Compound, Space group, Method, Remark, Formation energy from the elements [eV atom⁻¹]
TaWS2Se2, P-6m2, DFT (PBE), doubtful: it includes the strain energy of another functional's geometry, -0.8